Computed values

According to ωB97M-V/SMD//B3LYP-D4 with 12 explicit outer waters, the aqueous equilibrium [Pt(H2O)4]²⁺ + NH3 ⇌ [Pt(NH3)(H2O)3]²⁺ + H2O (remark: this method missed its lab check; the method's mean absolute error on like measurements is 1.8 log units) has a log₁₀ K$_{bind}$ (25 °C) of 12.4 and a standard free energy of reaction (ΔG°_r, 25 °C) of -71.0 kJ/mol.

At the r2SCAN+rVV10 level, one Kr atom in BPSG dielectric containing three boron and two phosphorus atoms per 14 silicon atoms (represented by Si$_{28}$B$_{6}$P$_{4}$O$_{75}$) (at one cell's lowest site, centred 3.06 Å from the nearest atom of the undisturbed glass, closest contact Kr to O 3.18 Å, at rest) (remark: the glass is a bond-switching model) shows a highest harmonic normal-mode frequency of the gas species with the glass network fixed of 80 cm^-1, a 2nd highest guest harmonic frequency in the frozen-host approximation of 30 cm^-1 and a 3rd largest harmonic wavenumber of the guest species with the host immobilized of 20 cm^-1.

According to r2SCAN meta-GGA, an In atom (bonded to 5 O and 1 H; to 6 O without the defect; 1.84 Å from the defect) at an O vacancy holding one H (charge -1; as H on metal; the missing O was bonded to 1 In and 3 Zn; nearest metals Zn at 1.6 Å, Zn at 1.8 Å, In at 2.0 Å, Zn at 2.2 Å and Zn at 3.1 Å) in amorphous oxide with a metal composition of In:Ga:Zn = 5:1:6 (remark: not checked against measurements; a learned potential made the glass; it may ionize in a larger cell; metals trap two of the electrons, and in HSE06 such forms are almost never as stable as charge +1; without the cell's charged background, about 0.2 eV higher per unit of positive charge; with the core hole its sign may differ) has an In 1s XPS binding energy shift (initial-state approximation) referenced to the mean of all In sites in the defect-free film of -0.15 eV and an initial-state In 1s core-level shift (CLS) from the same atom's binding energy in the pristine structure of 0.26 eV.

At the CCSD(T)//ωB97X-D3(BJ) level, gaseous Ru(chd) (name: (1,3-cyclohexadiene)ruthenium) (remark: not checked against measurements) shows an IP_vert of 6.37 eV, an IE_ad of 6.26 eV, an electron affinity (vertical) of 0.44 eV, an electron affinity E(optimized neutral) − E(optimized anion) of 0.50 eV and an anion vertical detachment energy of 0.46 eV.

According to r2SCAN+rVV10 on rescaled rev-vdW-DF2 geometries, oxygen interstitial in the subsurface region of Al$_{3}$Ta(110) (Al-terminated) (1.4 O atoms/nm², most stable site 2.15 to 4.3 Å deep) (remark: the same calculation in rev-vdW-DF2 missed its lab check on pure metals) has a reaction energy for H$_{2}$O(g) → O(absorbed) + H$_{2}$(g) (negative if exothermic) of 0.67 eV and an E − E(O on surface) of 2.33 eV.

At the HSE06 hybrid DFT level, an As dopant on a Hf site in monoclinic hafnia (#14) (charge 0, spin 1/2, about C1 symmetry, nucleus: O with 1 As at 1.79 Å and 2 Hf at 2.13 to 2.18 Å, 1.79 Å from the atom with the most spin) (remark: this charge is never the stable one) shows a p contribution to the site's PAW-sphere spin magnetisation of 0.077 electrons.

At the rev-vdW-DF2 level, solid Ga(NMe3)H3 (molecular crystal, space group R3) shows an average Ga–N bond length of 2.108 Å, a min. intermol. H-H dist. of 2.51 Å, a smallest intermolecular C–H separation of 3.10 Å, a min. intermol. C-C dist. of 3.80 Å and a smallest intermolecular Ga–C separation of 4.22 Å.

At the r2SCAN + Boltzmann transport level, SrCu2Si2 (I4/mmm) (remark: this method missed its lab check) shows an a-axis phonon-limited resistivity at 673 K of 28.4 μΩ cm, an electron-phonon resistivity at 673 K along [001] of 18.9 μΩ cm and a direction-averaged phonon-limited resistivity at 673 K of 24.3 μΩ cm.

According to r2SCAN meta-GGA, slip by 1/2[1-10] on (111) in C (Fd-3m) (in the glide set) (remark: not checked against measurements) has an unstable stacking-fault energy, relaxed only along the normal of 14427 mJ/m², a position of the unstable stacking fault as a fraction of the slip vector (normal relaxation only) of 0.5 and a maximum restoring stress, relaxation along the plane normal only of 212.35 GPa.

According to PBE0-D3(BJ)//ωB97X-D3(BJ), the insertion reaction MoO$_{2}$Cl$_{2}$ + SiF$_{2}$ → MoO$_{2}$(SiClF$_{2}$)Cl in the gas phase (remark: the same calculation in ωB97M-V missed its lab check on transition metals' reaction enthalpies; a species has a lower, rearranged form) has a ΔH$_{rxn}$ at 298 K of -117.3 kJ/mol.

At the r2SCAN+rVV10 level, the band of the bend of OH bonded to two Al (mixed with the symmetric N-C stretch of CH3 bonded to N; rock of CH3 bonded to N; the higher in wavenumber of 2 such; 2 modes per cell) at the reacting site after the step O-H* + SiMe2(NMe2)2 → O-SiMe2(NMe2)* + HNMe2 on hydroxylated α-Al$_{2}$O$_{3}$(0001) surface with 15.3 bridging OH groups per nm² (1.4 nm² cell) (remark: such values missed their lab check in r2SCAN+rVV10; the product may have lower forms) shows an intensity-weighted band centre (harmonic) of 1004 cm^-1 and a harmonic wavenumber after deuteration (H → D) of 778 cm^-1.

According to B2GP-PLYP-D3(BJ)//ωB97X-D3(BJ), gas-phase dissociative attachment (e + (SiH$_{3}$)$_{2}$O → SiH$_{3}$O + SiH$_{3}$⁻) (remark: not checked against measurements) has a thermodynamic threshold (T = 0 K) of 4.28 eV.

According to RPBE//r2SCAN+rVV10, the reaction Ni(dmae)2* → Ni vacancy + Ni(dmae)2(g) (dmae = 2-dimethylaminoethoxide) at a top Ni atom (originally bonded to 5 Cl) on (10$\bar{1}$4) facet of NiCl$_{2}$ (1.44 nm² cell) (remark: not checked against measurements; another spin state is close in energy) has an etch product desorption energy of 0.71 eV.

At the DFT (PBEsol) level, the band of the rock of CH3 bonded to Si (mixed with the antisymmetric Si-C stretch of CH3 bonded to Si; the 2nd highest in wavenumber of 3 such; 2 modes per cell) at the reacting site after the step Si-H* + SiMe3(NMe2) → Si-SiMe3* + HNMe2 on Si(100)-(2×1), with one H on each dimer atom (1.2 nm² cell) (remark: the product may have lower forms) shows an intensity-weighted band centre (harmonic) of 723 cm^-1.

At the LAK on r2SCAN geometries level, an H atom (neighbours Ga at 1.61 Å (which has 3 O), Zn at 1.79 Å (4 O); nearest O at 2.71 and 2.76 Å) at an O vacancy holding two H (charge 0; as two H on metals; the missing O was bonded to 2 Ga and 1 Zn; nearest metals Zn at 1.9 Å, Ga at 1.9 Å, Ga at 2.1 Å, Ga at 3.0 Å and Ga at 3.1 Å) in amorphous oxide with a metal composition of In:Ga:Zn = 1:1:4 (remark: such values missed their lab check, which had only other elements; a learned potential made the glass; includes a lasting rearrangement of the glass) shows a ²H QCC (C_Q) of 0.092 MHz and an electric-field-gradient (EFG) asymmetry η of 0.12.

At the RPBE on rescaled rev-vdW-DF2 geometries level, substitutional Ir at the Co site 3.8 Å below the Si-terminated CoSi$_{2}$(111) surface (remark: the same calculation in rev-vdW-DF2 missed its lab check on pure metals; the thin clean slab is slightly more stable with its upper planes slid) shows a reaction energy for substituting Ir for Co, consuming solid Ir and forming ferromagnetic solid Co of 0.00 eV.

At the detailed balance with unit sticking on RPBE//rev-vdW-DF2 level, SiHBr$_{3}$/TiSi(210) (Si termination, lattice parameters b < c < a) (remark: the same calculation in rev-vdW-DF2 missed its lab check on binding energies; some starts fell apart, so it may be short-lived) shows a log10 of the desorption rate constant in s⁻¹ at 200 °C of 12.5, a log10 of the desorption rate constant in s⁻¹ at 300 °C of 13.2 and a log10 of the desorption rate constant in s⁻¹ at 400 °C of 13.7.

According to optB88-vdW//rev-vdW-DF2, the reaction RuO$_{3}$* → RuO$_{2}$* + O* on Ru/Si-terminated CsCl-type RuSi(110) (remark: the same calculation in rev-vdW-DF2 missed its lab check; the surface itself rearranges; only an estimate, as no saddle converged; a reactant or product has no intact minimum) has an E$_{TS}$ relative to the gas-phase reactant of -4.35 eV.

At the LC-ωPBE-D3(BJ)/SMD//B3LYP-D4 level, the splitting of Si(OH)$_{2}$F-OSiH$_{3}$ (model cluster for SiO$_{2}$) at its Si–O bond by the OH⁻ anion together with the N(CH$_{3}$)$_{4}$⁺ cation in aqueous medium (3 further explicit waters, etchant at 1 mol/L, its parts already together, an alternative to the lowest path found, associative path) (remark: this method missed its lab check) shows a largest free energy barrier at 25 °C measured from the reactants or any preceding minimum of 59.1 kJ/mol.

At the r2SCAN meta-GGA level, a Zn atom (bonded to 5 O; to 4 O without the defect; 3.28 Å from the defect) at interstitial H (charge -1; as H on metal; nearest metals In at 1.9 Å, In at 2.0 Å, Zn at 3.3 Å, Zn at 3.3 Å and Ga at 3.3 Å) in amorphous InGaZnO$_{4}$ (remark: such values missed their lab check; a learned potential made the glass; usually not the lowest form at this charge) shows a nuclear quadrupole coupling constant C_Q of ⁶⁷Zn of -19.1 MHz and an electric-field-gradient (EFG) asymmetry η of 0.77.

At the LAK on r2SCAN geometries level, an O atom (bonded to 4 In; 3.77 Å from the defect) at interstitial H (charge +1; as a hydroxyl; nearest metals Zn at 2.4 Å, Ga at 2.5 Å, In at 2.6 Å, In at 2.7 Å and In at 2.7 Å) in amorphous oxide with a metal composition of In:Ga:Zn = 2:1:1 (remark: such values missed their lab check; a learned potential made the glass) shows an electric quadrupole coupling constant C_Q of the O-17 nucleus of -2.49 MHz.

At the r2SCAN meta-GGA level, the Ga-Sb pair (Ga$_{\mathrm{Sn}}$–Sb$_{\mathrm{Sn}}$) in tetragonal rutile tin dioxide (charge 0) (remark: such values missed their lab check, which had only other elements) shows an initial-state chemical shift of the tin 3d binding energy for one atom 4.7 Å from the centre of the defect, referenced to the perfect lattice of -0.15 eV and an initial-state chemical shift of the tin 3d binding energy for one atom 4.8 Å from the centre of the defect, referenced to the perfect lattice of 0.24 eV.

At the HSE06 on r2SCAN+rVV10 geometries level, perovskite BaTiO$_{3}$ with 2 Al substituting for Ti and 1 O vacancy per 8 formula units (lowest arrangement found, stress-free, space group P4mm) (remark: not checked against measurements) shows a theoretical bandgap of 3.51 eV.

According to r2SCAN+rVV10, the reaction O-H* + Ru(tmm)(CO)3 → O-Ru(CO)3(tmm·H)* (Ru(tmm)(CO)3 = tricarbonyl(trimethylenemethane)ruthenium) at a full inhibitor layer of (dimethylamino)trimethylsilane (bound by SiMe3(NMe2) + H* → SiC3H9* + C2H7N; 3.0 per nm²), less one molecule per cell, on monoclinic ZrO$_{2}$($\bar{1}$11), hydroxylated (4.5 bridging OH per nm²) (1.33 nm² cell) has a net Bader charge of the reacting O atom at the TS of -1.17 e, a net Bader charge of the reacting H atom at the TS of 0.42 e, a net Bader charge of the reacting Ru atom at the TS of 1.09 e and a net Bader charge of the reacting C atom at the TS of -0.24 e.